DFT results

wet chemical oxidation of the Si-Si bond of Si(SiH₃)₂F-SiH₃ (Si cluster model) with aqueous H₂SO₅, stepwise oxidation by 1 molar preassociated etchant with 3 added explicit waters by ωB97M-V/SMD//B3LYP-D4 (remark: this method missed its lab check; the vibrations don't confirm a saddle) => Gibbs energy of activation for TS1 measured from the separated reactants (Si-O formation and H transfer, 25 °C) 84.6 kJ/mol
aqueous Si-Ge scission with F⁻ as the etching species (Si(GeH₃)(SiH₃)(OH)-GeH₃ cluster for SiGe), 3 additional explicit water molecules, 1 M etchant, associative mechanism by r2SCAN-D4/SMD//B3LYP-D4 (remark: this method missed its lab check; the vibrations don't confirm a saddle) => Gibbs free energy of the first transition state (Si-F bond formation) relative to the separated reactants at 25 °C 34.6 kJ/mol
Si(CH₃)₂(OH)-OSiH₃ + H2O reaction (aqueous, NH₃-assisted, Si-O cleavage, low-k OSG cluster model), 3 additional explicit water molecules, 1 M etchant, associative mechanism by ωB97M-V/C-PCM//B3LYP-D4 (remark: this method missed its lab check; in ωB97M-V/SMD it lies below a neighboring minimum, so is no barrier from that side) => Gibbs energy of activation for TS1 measured from the separated reactants (Si-O formation and H transfer, 25 °C) 82.8 kJ/mol
reaction of H₃O⁺(aq) with the SiO₂ model cluster Si(OSiH₃)(OH)₂-OSiH₃ that hydrolyzes the Si–O bond, 4 additional explicit water molecules, 1 M etchant, associative mechanism by LC-ωPBE-D3(BJ)/SMD//B3LYP-D4 (remark: this method missed its lab check; in ωB97M-V/SMD it lies below a neighboring minimum, so is no barrier from that side; probably too high, as the hydronium must stay beside the bond) => Gibbs free energy of the first transition state (Si-O bond formation) relative to the separated reactants at 25 °C 73.0 kJ/mol, relative free energy of the second transition structure (H transfer) at 25 °C, with the sum of the isolated reactants set to zero 71.5 kJ/mol, Gibbs free energy of the third transition state (Si–O cleavage with 2 H transfers) relative to the separated reactants at 25 °C 78.6 kJ/mol
aqueous cleavage of the Si-H bond of Si(OSiH3)(SiH3)2-H (a cluster model of silicon's native oxide) by F⁻ with NH4⁺, 3 more waters included explicitly, 1 mol dm⁻³ etchant with its components already associated, proceeds associatively by ωB97M-V/SMD//B3LYP-D4 (remark: this method missed its lab check; no saddle was found, so a constrained structure stands in for it) => Gibbs free energy of the first transition state (Si-F bond formation) relative to the separated reactants at 25 °C 53.8 kJ/mol
the aqueous cleavage of the In-P bond of In(OH)2(H2O)-PH2 (a cluster model of InP) by water (helped by NH3), 3 further explicit waters, etchant at 1 mol/L, hydrolysis by PBE0-D3(BJ)/SMD//B3LYP-D4 (remark: this method missed its lab check; includes the metal's uptake of water; the metal may hold too few waters) => ΔG‡ of the first step (H transfer) measured from the separated reactants at 25 °C 63.6 kJ/mol
water-induced Si–N bond scission in aqueous Si(OH)₃-N(CH₃)SiH₃ (a molecular model of SiCN), associative pathway in pure water, 3 extra explicit H2O by ωB97M-V/SMD//B3LYP-D4 (remark: this method missed its lab check; in ωB97M-V/SMD it lies below a neighboring minimum, so is no barrier from that side) => Gibbs free energy of the first transition state (Si-O bond formation) relative to the separated reactants at 25 °C 74.4 kJ/mol
silicon-germanium bond oxidation by an aqueous etchant of H₂O₂ plus HF in the SiH₃-GeH₃ cluster used to model SiGe, stepwise oxidation by 1 molar preassociated etchant with 3 added explicit waters by ωB97M-V/SMD//B3LYP-D4 (remark: this method missed its lab check; in ωB97M-V/SMD it lies below a neighboring minimum, so is no barrier from that side) => ΔG_TS1 vs. isolated reactants (Si–O bond making plus 4 H transfers, T = 25 °C) 102.7 kJ/mol
Si–O bond cleavage in Si(OSiH₃)₃-OSiH₃ (a cluster model of SiO₂) by H₃PO₄ in aqueous solution, 3 additional explicit water molecules, 1 M etchant, associative mechanism by LC-ωPBE-D3(BJ)/SMD//B3LYP-D4 (remark: this method missed its lab check) => Gibbs free energy of the first transition state (Si-O bond formation) relative to the separated reactants at 25 °C 62.7 kJ/mol, Gibbs energy change from the separated reactants to the first intermediate (adduct) at 25 °C 53.3 kJ/mol
aqueous cleavage of the In-O bond of In(OH)2(H2O)-OZn(OH)(H2O)2 (a cluster model of an oxide of In, Ga, Zn or Sn, such as IGZO or ITO) by oxalic acid, 1 M etchant, 3 more waters treated explicitly, bond from the metal to the incoming group forms first by r2SCAN-D4/SMD//B3LYP-D4 (remark: this method missed its lab check; includes the metal's uptake of water; the metal may hold too few waters; forms with a further bridge, which can be much lower, were left out) => Gibbs free energy of the first transition state (In-O bond formation) relative to the separated reactants at 25 °C -76.4 kJ/mol, G(TS2) − ΣG(isolated reactants) for the In–O bond-forming step at 25 °C -94.5 kJ/mol, G(INT2) − G(separated reactants) at 25 °C (bond intact, new non-aqua ligand on the metal) -127.1 kJ/mol, ΔG(TS3, In–O cleavage + H transfer) vs. separated reactants at 25 °C -83.1 kJ/mol
acidic hydrolysis of Ge(OH)₃-OSiH₃ (model cluster for the oxide of SiGe) at its Ge–O bond using H₃O⁺ in aqueous medium, 2 additional explicit water molecules, 1 M etchant, associative mechanism by PBE0-D3(BJ)/SMD//B3LYP-D4 (remark: this method missed its lab check; in ωB97M-V/SMD it lies below a neighboring minimum, so is no barrier from that side; probably too high, as the hydronium must stay beside the bond) => Gibbs energy of activation for TS1 measured from the separated reactants (Ge-O formation and H transfer, 25 °C) 35.0 kJ/mol
the aqueous cleavage of the In-Sb bond of In(OH)2(H2O)-SbH2 (a cluster model of InSb) by HBr, 3 further explicit waters, etchant at 1 mol/L, its parts already together, a path on which the metal first binds the new group by PBE0-D3(BJ)/SMD//B3LYP-D4 (remark: this method missed its lab check; the vibrations don't confirm a saddle; includes the metal's uptake of water; the metal may hold too few waters) => Gibbs free energy of the first transition state (In-Br bond formation) relative to the separated reactants at 25 °C -36.0 kJ/mol
Si-H oxidation in Si(SiH₃)₂F-H by ethaneperoxoic acid with HF in water (Si cluster model), stepwise oxidation by 1 molar preassociated etchant with 3 added explicit waters by LC-ωPBE-D3(BJ)/SMD//B3LYP-D4 (remark: this method missed its lab check; in ωB97M-V/SMD it lies below a neighboring minimum, so is no barrier from that side) => Gibbs energy of activation for TS1 measured from the separated reactants (Si-O formation and H transfer, 25 °C) 29.9 kJ/mol
the aqueous cleavage of the Si-Br bond of Si(SiH3)3-Br (a cluster model of silicon after a halogen's etch) by HF, 4 further explicit waters, etchant at 1 mol/L, associative path by PBE0-D3(BJ)/SMD//B3LYP-D4 (remark: this method missed its lab check; no saddle was found, so a constrained structure stands in for it; in ωB97M-V/SMD it lies below a neighboring minimum, so is no barrier from that side) => Gibbs energy of activation for TS1 measured from the separated reactants (Si-F formation and H transfer, 25 °C) 35.5 kJ/mol
Al–N bond cleavage in AlCl₂(H₂O)-NHAl(OH)₂(H₂O) (a cluster model of AlN) by HCl in aqueous solution, via initial addition of the incoming ligand to the metal, 1 M etchant as a preformed complex, 3 added explicit waters by ωB97M-V/C-PCM//B3LYP-D4 (remark: this method missed its lab check; includes the metal's uptake of water; the metal may hold too few waters; forms with a further bridge, which can be much lower, were left out) => Gibbs free energy of the first transition state (Al-Cl bond formation) relative to the separated reactants at 25 °C -15.4 kJ/mol, G(intermediate) − G(separated reactants) at 25 °C (bond intact, new non-aqua ligand on the metal) -32.2 kJ/mol, relative free energy of TS2 at 25 °C (Al-N cleavage, separated reactants taken as zero) 24.1 kJ/mol, ΔGPC relative to isolated reactants (T = 25 °C) -96.0 kJ/mol
aqueous Ge-Sn scission with F⁻ as the etching species (GeH₂(OH)-SnH₃ cluster for GeSn), reactants plus 3 explicit H2O, etchant conc. 1 M, direct non-adduct route by ωB97M-V/C-PCM//B3LYP-D4 (remark: this method missed its lab check) => Gibbs energy of the first transition state relative to the separated reactants (Ge-F forms, Ge-O forms and Ge-Sn breaks, 25 °C) 90.9 kJ/mol, relative free energy of the post-cleavage intermediate carrying a new group on its center (25 °C, sum of isolated reactants set to zero) 60.0 kJ/mol, relative free energy of the second transition structure (H transfer) at 25 °C, with the sum of the isolated reactants set to zero 100.9 kJ/mol